Calculated properties

- a-In–Ga–Zn–O with cation ratio In:Ga:Zn = 10:1:1, O atom (neighbours Zn at 1.97 Å (which has 4 O), In at 2.13 Å (6 O), Ga at 2.15 Å (5 O), In at 2.21 Å (5 O)), defect-free quenched configuration #2, spectral broadening 1 eV, measured ZnO peak used as the energy calibration standard: r2SCAN with a full core hole (remark: not checked against measurements; a learned potential made the glass) O K-edge absorption cross section at the 1st of 3 peaks 1.06 Mb, O K-edge XAS peak cross-section (peak 2 of 3) 0.84 Mb, photoabsorption cross-section σ at the 3rd of 3 O K-edge peaks 0.61 Mb
- cubic Pt [Fm-3m, No. 225], free-standing 1.18 nm thick (100) film, conduction along [001] at 300 K, 6 atomic planes thick: PBEsol + non-self-consistent spin-orbit coupling (remark: not checked against measurements) Sharvin conductance per width GSh/W at a Fermi-level offset of -0.2 eV 21.9 G₀/nm, Sharvin conductance per width GSh/W at a Fermi-level offset of -0.1 eV 21.2 G₀/nm, Sharvin conductance per width GSh/W at a Fermi-level offset of +0.1 eV 18.1 G₀/nm, Sharvin conductance per width GSh/W at a Fermi-level offset of +0.2 eV 17.4 G₀/nm
- CoCp2 adsorbed on bare W(110), non-dissociative adsorption, θ = 0.88 nm⁻²: r2SCAN+rVV10 (remark: this method missed its lab check; partly dissociated, with a bond stretched by over 18%) adsorbate binding energy Eb (more negative = stronger binding) -3.87 eV
- wurtzite CoO(0001) with 5.7 bridging OH per nm² (a model of cobalt's native oxide) versus methylated amorphous SiO2 (a model of SiOCH), with 2.8 Si-CH3 and 1.4 OH per nm², initial uptake of bis(ethylcyclopentadienyl)ruthenium after the inhibitor acetylacetone (enol) (100 Pa; a full layer wherever it stays), 10 Pa precursor partial pressure: transition-state theory on rev-vdW-DF2//r2SCAN+rVV10 (no better than guessing on published processes) (remark: this method missed its lab check on sticking probabilities; first steps on ideal surfaces, not a film's selectivity; one patch of a glass that a learned potential made; the limits are for a further step that takes 1 s or no time; the slab may have a lower form; this approach missed its lab check on selectivity; this method nearly closes the oxide's gap; uptake on SiOCH may be too high; uptake on oxidised Co is rough) lower limit of log10 of the uptake rate on oxidized Co over that on SiOCH at 150 °C -13.8, log10 of the oxidized-Co/SiOCH uptake rate ratio, upper limit, at 150 °C -10.9
- gas-phase dissociative electron attachment e⁻ + MoCp(CO) → Mo(CO)⁻ + Cp: CCSD(T)//ωB97X-D3(BJ) (remark: not checked against measurements; some of this molecule's thresholds have a large triples correction; a ground state's spin is unsure) thermochemical threshold at 0 K 3.30 eV
- gaseous PH(OMe), name: hydrido(methoxo)phosphorus: ωB97X-D3(BJ) zero point energy (ZPE) 1.374 eV, harmonic frequency of the softest vibrational mode 56 1/cm, max. harmonic vib. freq. 3163 1/cm
- H-terminated Si(110) (one H per top-layer Si atom), B2H6 adsorbed, at a gas pressure of 10 Pa, in a 1.25 nm² simulation cell: transition-state theory on r2SCAN+rVV10 (remark: not checked against measurements) common logarithm of the fraction of sites occupied by the intact molecule at equilibrium at 250 °C, disregarding reactions -8.9
- the reaction NH2N* → NH2* + N* on Ni(111): rev-vdW-DF2 (remark: not checked against measurements) energy change of the surface reaction, each species adsorbed on its own -0.82 eV